With r2SCAN, we obtain for YCl<sub>4</sub> (space group C2/m) a r²SCAN bandgap excluding SOC of 3.28 eV.